PBEsol gives beta-quartz O₂Si (+1.5% uniaxial strain along [1-100]) a mean transverse strain of -0.495 %.
PBE predicts that rhombohedral AlIn₂N₇Sc₄ in R3m (-0.75% uniaxial strain along [0001]) has a mean transverse strain of 0.140 %.
PBE predicts that trigonal MgS₂Se₂Zn₃ in P3m1 (-2.25% uniaxial strain along [0001]) has a mean transverse strain of 0.600 %.
PBEsol predicts that monoclinic Mn₂STe in Pm (-0.75% uniaxial strain along [100]) has a mean transverse strain of 0.116 %.
PBEsol gives NiAs-type BaO in P63/mmc (-0.8% uniaxial strain along [1-100]) a mean transverse strain of 0.263 %.
PBEsol predicts that In3Al5N8 in P3m1 (+3% uniaxial strain along [0001]) has a mean transverse strain of -0.695 %.
PBE predicts that wurtzite ClLi (-0.8% uniaxial strain along [0001]) has a mean transverse strain of 0.253 %.
r²SCAN predicts that LuAu3Al7 in R-3c (+0.5% uniaxial strain along [11-20]) has a mean transverse strain of -0.138 %.
PBE+D3(BJ) predicts that rhombohedral SbScSe₂Te in R3m (+2.25% uniaxial strain along [1-100]) has a mean transverse strain of -0.616 %.
PBE+D3(BJ) gives hexagonal S₄VW in P6̄m2 (+0.5% uniaxial strain along [1-100]) a mean transverse strain of -0.081 %.
PBEsol predicts that rhombohedral AlInO₆Zn₃ in R3m (+1% uniaxial strain along [0001]) has a mean transverse strain of -0.307 %.
PBEsol gives trigonal Ge₅Si₇ in P3m1 (+1% uniaxial strain along [1-100]) a mean transverse strain of -0.196 %.
PBEsol predicts that α-AlCl₄Cu (-0.5% uniaxial strain along [001]) has a mean transverse strain of 0.271 %.
PBEsol gives trigonal AsBrCu₂ in P3m1 (-3% uniaxial strain along [11-20]) a mean transverse strain of 1.209 %.
PBEsol gives tetragonal CN₅Nb₅Zr in P4mm (+1.6% uniaxial strain along [001]) a mean transverse strain of -0.523 %.
PBEsol gives Zn5S2Se2Te in I-4m2 (+1% uniaxial strain along [001]) a mean transverse strain of -0.358 %.
PBEsol gives MgCd3S4 in R3m (+0.8% uniaxial strain along [0001]) a mean transverse strain of -0.244 %.
LDA gives tetragonal InN₂Sc in P4/mmm (+1% uniaxial strain along [001]) a mean transverse strain of -0.258 %.
LDA gives hexagonal Mg2Ni in P6222 (-2% uniaxial strain along [0001]) a mean transverse strain of 0.480 %.
PBEsol predicts that tetragonal BaBiBrO₂ in I4mm (-1% uniaxial strain along [110]) has a mean transverse strain of 0.252 %.
PBE predicts that 27R-CSi in R3m (+0.75% uniaxial strain along [1-100]) has a mean transverse strain of -0.103 %.
r²SCAN gives MoB2 in P63/mmc (+0.75% uniaxial strain along [1-100]) a mean transverse strain of -0.134 %.
PBE predicts that ZnCdTe2 in P3m1 (-0.75% uniaxial strain along [11-20]) has a mean transverse strain of 0.220 %.
PBEsol gives tetragonal CoFe₂Ni in I4̄m2 (+2.4% uniaxial strain along [110]) a mean transverse strain of -0.738 %.
PBE gives tetragonal NbO₆RuSr₂ in P4/mmm (-2% uniaxial strain along [110]) a mean transverse strain of 0.624 %.
PBEsol gives tetragonal GeMoSi in I4mm (+1.5% uniaxial strain along [001]) a mean transverse strain of -0.283 %.
PBE gives hexagonal CNTa₂ in P6̄m2 (+2.4% uniaxial strain along [0001]) a mean transverse strain of -0.365 %.
PBE+D3(BJ) gives hexagonal MoO₄W in P6̄m2 (+1% uniaxial strain along [1-100]) a mean transverse strain of -0.223 %.
PBEsol predicts that rhombohedral SSeZn₂ in R3m (-0.8% uniaxial strain along [0001]) has a mean transverse strain of 0.202 %.
PBE gives trigonal AlGaInP₃ in P3m1 (-1.5% uniaxial strain along [1-100]) a mean transverse strain of 0.373 %.
PBE gives hexagonal AgCaP in P6̄2m (+0.5% uniaxial strain along [0001]) a mean transverse strain of -0.132 %.
PBE+D3(BJ) gives hexagonal Mo₃ReS₆Se₂ in P6̄m2 (+1.5% uniaxial strain along [1-100]) a mean transverse strain of -0.296 %.